compound  space group  functional  remark  result
YNiRh  #74  r²SCAN  -  bulk modulus B0 148 GPa
Ba3ZnP3  #64  r²SCAN+rVV10  -  mean atomic volume 30 Å³/atom
Pr3Zn11  Immm  r²SCAN  -  mean Bader atomic volume of praseodymium 21.1 Å^3; mean Bader atomic volume of zinc 18.1 Å^3
Pd3Pt4Al2  C2/m  r²SCAN  -  mean atomic volume 15 Å³/atom
RbNiPaTe4  #11  r²SCAN+rVV10  -  formation enthalpy -0.8 eV atom⁻¹
Tm2Au2Sn  #136  r²SCAN  -  CIELAB lightness 83; CIELAB red-green coordinate a* -3; color parameter b* 3; CIELAB chroma C* 4
FeIrAl2  #225  r²SCAN  metallic, and in good metals electrons carry most of the heat  Pugh ratio (K/G) 1.72; longitudinal wave speed cL 5.79 km/s; shear-wave speed cs 3.31 km/s; vm 3.68 km/s; Debye temperature θD 469 K; κ_min 1.3 W/(m·K)
Hf4InAsN2  #187  r²SCAN  -  In-site Vzz -23.5 ×10²¹ V/m²; EFG asymmetry parameter η at the In site 0.00; In quadrupolar coupling constant CQ (absolute value) 439 MHz; position of the highest-frequency peak in the indium NQR spectrum 73.2 MHz; As-site Vzz 2.36 ×10²¹ V/m²; EFG asymmetry parameter η at the As site 0.00
InVMo2O8  #164  r²SCAN+U  -  In 5s orbital occupancy per atom 1.9; indium 5s band centre (filled states only, valence band top at zero) -1.77 eV; In 5p orbital occupancy per atom 0.4; indium 5p band centre (filled states only, valence band top at zero) -4.39 eV; V 3d orbital occupancy per atom 3.0; vanadium 3d band centre (filled states only, valence band top at zero) -2.44 eV
TlTiSn2Cl8  P-1  r²SCAN+U+rVV10  -  ΔE_hull 33 meV/atom; ρ 4.04 g/cc; formation energy E_f calculated with spin–orbit coupling (SOC) -1.359 eV atom⁻¹
PdRhTiSe4  #8  r²SCAN  -  real part of the dielectric function at 633 nm 1.6; dielectric loss factor ε″ at 633 nm wavelength 15
Ti4CuN2  #63  r²SCAN  -  mean Bader atomic volume of titanium 10.2 Å^3; mean Bader atomic volume of copper 19.9 Å^3; mean Bader atomic volume of nitrogen 11.8 Å^3
C4H11AuBIN2  #2  r²SCAN+rVV10  -  elastic constant C45 -1.5 GPa; elastic constant C46 -3.3 GPa; elastic constant C56 0.6 GPa
MgPd2Al  #225  r²SCAN  -  computed energy band gap 0.0 eV
AgCuS  Fddd  r²SCAN  -  Ag-site Vzz -3.24 ×10²¹ V/m²; EFG asymmetry parameter η at the Ag site 0.40; Cu-site Vzz -8.52 ×10²¹ V/m²; EFG asymmetry parameter η at the Cu site 0.15; Cu quadrupolar coupling constant CQ (absolute value) 45.3 MHz; position of the highest-frequency peak in the copper NQR spectrum 22.8 MHz
Sc2FeAl8  #123  r²SCAN  -  maximum integrated spin magnetization within an atomic sphere 1.52 μB
Ti4Mo2Au3C3  C2/c  r²SCAN  -  Mo-site Vzz 3.13 ×10²¹ V/m²; EFG asymmetry parameter η at the Mo site 0.64; Mo quadrupolar coupling constant CQ (absolute value) 1.67 MHz; position of the highest-frequency peak in the molybdenum NQR spectrum 0.468 MHz
LiCu2UCl8  #2  r²SCAN+U  -  formation enthalpy -1.5 eV atom⁻¹
CsCuNpS3  #63  r²SCAN+rVV10  -  mh* along a 1.7 m0; hole effective mass along c 2.2 m0; b-axis hole mass mh,b 12 m0
Sc3Zr4TaN8  #166  r²SCAN  -  bulk modulus B0 255 GPa
LiNiScF6  #102  HSE  -  computed energy band gap 6.4 eV
ScPdAg  #63  r²SCAN  -  optical absorption per unit volume of a small spherical particle in water between 400 and 700 nm 17 μm²/μm³; optical absorption per unit volume of a small spherical particle in water between 700 and 1350 nm 7.8 μm²/μm³
Ag2InGaS4  #82  r²SCAN with spin–orbit coupling  -  VB spin splitting 4 meV; linear-in-k valence-band spin-splitting parameter 0.10 eV Å; SOC-induced conduction-band spin splitting 0.00 meV
NiCuAu2  #65  r²SCAN  -  bulk modulus B0 168 GPa